{"formula": "Mg3SeS2", "sg": "Cc", "xc": "time-dependent r2SCAN", "energy loss at the strongest EEL peak by time-dependent density functional theory [eV]": 16.2}
{"formula": "Li2Si2O5", "sg": "Ccc2", "xc": "time-dependent r2SCAN", "energy loss at the strongest EEL peak by time-dependent density functional theory [eV]": 23.5}
{"formula": "MAB phase Mn2AlB2", "sg": "Cmmm", "xc": "time-dependent r2SCAN", "energy loss at the strongest EEL peak by time-dependent density functional theory [eV]": 23.1}
{"formula": "Heusler Ni2MnSb", "sg": "Fm-3m", "xc": "time-dependent r2SCAN", "energy loss at the strongest EEL peak by time-dependent density functional theory [eV]": 19.6}
{"formula": "Lu2MgS4 thiospinel", "xc": "time-dependent r2SCAN", "energy loss at the strongest EEL peak by time-dependent density functional theory [eV]": 18.5}
{"formula": "Sr2InGe", "sg": "No. 11", "xc": "time-dependent r2SCAN", "energy loss at the strongest EEL peak by time-dependent density functional theory [eV]": 11.5}
{"formula": "W2AlB2", "sg": "Cmmm", "xc": "time-dependent r2SCAN", "energy loss at the strongest EEL peak by time-dependent density functional theory [eV]": 24.0}
{"formula": "Mn2PdS4", "sg": "Fd-3m", "xc": "time-dependent r2SCAN", "energy loss at the strongest EEL peak by time-dependent density functional theory [eV]": 22.0}
{"formula": "BaSr2IrO5", "sg": "No. 71", "xc": "time-dependent r2SCAN", "energy loss at the strongest EEL peak by time-dependent density functional theory [eV]": 31.5}
{"formula": "SmTh3Pt12", "sg": "P4/mmm", "xc": "time-dependent r2SCAN", "energy loss at the strongest EEL peak by time-dependent density functional theory [eV]": 33.0}
{"formula": "Ti2MnB2", "sg": "P4/mbm", "xc": "time-dependent r2SCAN", "energy loss at the strongest EEL peak by time-dependent density functional theory [eV]": 22.8}
{"formula": "Rb2TcBr6", "sg": "No. 225", "xc": "time-dependent r2SCAN", "energy loss at the strongest EEL peak by time-dependent density functional theory [eV]": 21.9}
{"formula": "HoRh2P2", "sg": "No. 129", "xc": "time-dependent r2SCAN", "energy loss at the strongest EEL peak by time-dependent density functional theory [eV]": 21.3}
{"formula": "LiPdAl2", "sg": "No. 225", "xc": "time-dependent r2SCAN", "energy loss at the strongest EEL peak by time-dependent density functional theory [eV]": 17.3}
{"formula": "YB6", "sg": "No. 221", "xc": "time-dependent r2SCAN", "energy loss at the strongest EEL peak by time-dependent density functional theory [eV]": 20.9}
{"formula": "orthorhombic HoNiO3", "xc": "time-dependent LDA", "energy loss at the strongest EEL peak by time-dependent density functional theory [eV]": 36.5}
{"formula": "Na2BaSi2O6", "sg": "No. 4", "xc": "time-dependent r2SCAN", "energy loss at the strongest EEL peak by time-dependent density functional theory [eV]": 25.4}
{"formula": "Ti4C3N", "sg": "No. 166", "xc": "time-dependent r2SCAN", "energy loss at the strongest EEL peak by time-dependent density functional theory [eV]": 24.2}
{"formula": "RuSb3O7", "sg": "No. 5", "xc": "time-dependent r2SCAN", "energy loss at the strongest EEL peak by time-dependent density functional theory [eV]": 22.0}
{"formula": "Zr2CoSi2", "sg": "No. 12", "xc": "time-dependent r2SCAN", "energy loss at the strongest EEL peak by time-dependent density functional theory [eV]": 19.0}
{"formula": "CuTiVS4", "sg": "No. 51", "xc": "time-dependent r2SCAN", "energy loss at the strongest EEL peak by time-dependent density functional theory [eV]": 21.8}
{"formula": "Ga2TcCl6", "sg": "No. 225", "xc": "time-dependent r2SCAN", "energy loss at the strongest EEL peak by time-dependent density functional theory [eV]": 22.2}
{"formula": "V3B2", "sg": "P4/mbm", "xc": "time-dependent r2SCAN", "energy loss at the strongest EEL peak by time-dependent density functional theory [eV]": 24.1}
{"formula": "coesite (SiO2)", "xc": "time-dependent r2SCAN", "energy loss at the strongest EEL peak by time-dependent density functional theory [eV]": 24.9}
{"formula": "RuIr3O8", "sg": "No. 71", "xc": "time-dependent r2SCAN", "energy loss at the strongest EEL peak by time-dependent density functional theory [eV]": 32.5}
{"formula": "Sr4FeIrO8", "sg": "No. 65", "xc": "time-dependent r2SCAN", "energy loss at the strongest EEL peak by time-dependent density functional theory [eV]": 31.8}
{"formula": "CsCl-type GdAl", "sg": "No. 221", "xc": "time-dependent r2SCAN", "energy loss at the strongest EEL peak by time-dependent density functional theory [eV]": 14.2}
{"formula": "CaIrSn2", "sg": "No. 63", "xc": "time-dependent r2SCAN", "energy loss at the strongest EEL peak by time-dependent density functional theory [eV]": 15.5}
{"formula": "Fe5SiB2", "sg": "No. 140", "xc": "time-dependent r2SCAN", "energy loss at the strongest EEL peak by time-dependent density functional theory [eV]": 23.9}
{"formula": "NaC6", "sg": "P6/mmm", "xc": "time-dependent r2SCAN", "energy loss at the strongest EEL peak by time-dependent density functional theory [eV]": 23.7}
{"formula": "orthorhombic perovskite CaTiO3", "xc": "time-dependent r2SCAN", "energy loss at the strongest EEL peak by time-dependent density functional theory [eV]": 34.8}
{"formula": "MgIr2Si2", "sg": "No. 139", "xc": "time-dependent r2SCAN", "energy loss at the strongest EEL peak by time-dependent density functional theory [eV]": 21.6}